Simulation summary

NaLiTl2Se4 (space group No. 82) by r²SCAN+rVV10 → volumetric mass density 5.36 g/cm^3, formation energy ΔE_cp relative to the most competing phases 32 meV atom⁻¹, cohesive energy (E_coh) 2.96 eV per atom
BiCmBr6 (space group No. 11) by r²SCAN+rVV10 → enthalpy of formation -1.43 eV per atom
Ra2CaCl6 (space group No. 225) by r²SCAN+rVV10 → volumetric mass density 4.65 g/cm^3, formation energy ΔE_cp relative to the most competing phases 112 meV atom⁻¹, cohesive energy (E_coh) 4.30 eV per atom
half-Heusler LiAuSb by r²SCAN → enthalpy of formation -0.50 eV per atom
LuTiO3 perovskite, transition: Curie by r²SCAN fit to orders, mean field → mean-field estimate of the Curie point from J_ij fitted to spin-configuration energies 202 K
CuFe3O6 (space group No. 155) by r²SCAN → volumetric mass density 5.50 g/cm^3, formation energy ΔE_cp relative to the most competing phases 55 meV atom⁻¹, cohesive energy (E_coh) 4.86 eV per atom
Os4RhIr4 (space group No. 139) by GGA-PBE → G 229 GPa, tensile modulus 562 GPa
Ti2Ta (space group P6/mmm) by r²SCAN → V/N 17.7 Å³ per atom
double perovskite Sr2AlTaO6 (space group Fm-3m) by DD-r²SCANH with spin-orbit coupling → calculated VBM–CBM gap 6.23 eV
LaCo3Ni2 (space group No. 191) by r²SCAN → formation energy ΔE_cp relative to the most competing phases 101 meV atom⁻¹, DOS at the Fermi level 0.90 per eV per atom
TiTaC2 (space group P63/mmc) by r²SCAN → calculated VBM–CBM gap 0.00 eV
NaAc2ReO6 (space group Fm-3m) by r²SCAN → volumetric mass density 9.36 g/cm^3, formation energy ΔE_cp relative to the most competing phases 113 meV atom⁻¹, cohesive energy (E_coh) 5.98 eV per atom, DOS at the Fermi level 0.38 per eV per atom
CuFeSe2 (space group P-42m) by r²SCAN → maximum local magnetic moment 3.38 μ_B, net magnetization 0.00 T, energy gain of the FM state over the most stable alternative spin configuration -417.4 meV per magnetic atom
GdI3 (space group No. 148) by r²SCAN+rVV10 → volumetric mass density 5.20 g/cm^3, cohesive energy (E_coh) 3.76 eV per atom [expt.: GdI3 (R-3): density = 5.2 g/cm³ (single crystal, Ce-doped)]
TaI2Cl2 (space group Immm) by r²SCAN+rVV10 → enthalpy of formation -1.11 eV per atom
Zr2TiB6 (space group P6/mmm) by r²SCAN → volumetric mass density 5.59 g/cm^3, formation energy ΔE_cp relative to the most competing phases 35 meV atom⁻¹, cohesive energy (E_coh) 6.96 eV per atom, DOS at the Fermi level 0.10 per eV per atom
BaZnSn (space group P63/mmc) by GGA-PBE → volumetric mass density 5.53 g/cm^3, formation energy ΔE_cp relative to the most competing phases -22 meV atom⁻¹, cohesive energy (E_coh) 2.59 eV per atom, DOS at the Fermi level 0.20 per eV per atom
KH4F5 (space group No. 121) by GGA-PBE → volumetric mass density 1.60 g/cm^3, formation energy ΔE_cp relative to the most competing phases 29 meV atom⁻¹, cohesive energy (E_coh) 3.46 eV per atom [expt.: KH4F5 (scheelite type, I41/a): density = 1.7 g/cm³ (single crystal, X-ray density, single-crystal X-ray diffraction)]
CoNi5 (space group No. 155) by r²SCAN → net spin moment 0.93 μ_B/atom
Ho2V2O7 pyrochlore by r²SCAN+U → enthalpy of formation -3.24 eV per atom
Tl3GaF6 (space group No. 148) by r²SCAN+rVV10 → enthalpy of formation -2.38 eV per atom
Heusler LuPd2Sn by r²SCAN → volumetric mass density 11.36 g/cm^3, formation energy ΔE_cp relative to the most competing phases -42 meV atom⁻¹, cohesive energy (E_coh) 4.84 eV per atom, DOS at the Fermi level 0.40 per eV per atom
Hg2MnBr6 (space group No. 162) by r²SCAN+rVV10 → maximum local magnetic moment 4.51 μ_B, net magnetization 0.00 T, energy gain of the FM state over the most stable alternative spin configuration -2 meV per magnetic atom
Cu2CoSnS4 (space group I-42m) by GGA-PBE → calculated VBM–CBM gap 0.00 eV
YAgS2 (space group R3m) by r²SCAN → volumetric mass density 4.57 g/cm^3, formation energy ΔE_cp relative to the most competing phases 38 meV atom⁻¹, cohesive energy (E_coh) 4.75 eV per atom
NiCo3O3F2 (space group No. 156) by r²SCAN+rVV10 → net spin moment 0.11 μ_B/atom
BeFe2O4 (space group No. 62) by r²SCAN → volumetric mass density 4.69 g/cm^3, formation energy ΔE_cp relative to the most competing phases 52 meV atom⁻¹, cohesive energy (E_coh) 5.50 eV per atom
CeRh3B (space group Pm-3m), (100) surface by r²SCAN → surface energy σ 1.89 J m⁻²
EuPSe3 (space group No. 14) by GGA-PBE → volumetric mass density 5.21 g/cm^3, formation energy ΔE_cp relative to the most competing phases -56 meV atom⁻¹, cohesive energy (E_coh) 3.60 eV per atom
GdCuGe (space group No. 187) by r²SCAN → volumetric mass density 8.18 g/cm^3, formation energy ΔE_cp relative to the most competing phases 31 meV atom⁻¹, cohesive energy (E_coh) 4.62 eV per atom, DOS at the Fermi level 0.41 per eV per atom
LuPaPt2 (space group Fm-3m) by r²SCAN (remark: the magnetic order is undecided) → net spin moment 0.14 μ_B/atom
DyMnO3 (space group Pnma) by r²SCAN+U fit to orders → spin-wave bandwidth from exchange constants fitted to magnetic orderings 42 meV, Curie–Weiss temperature Θ_CW from exchange parameters fitted to magnetic orderings 155 K, spin-wave stiffness D from energy mapping 35 meV Å²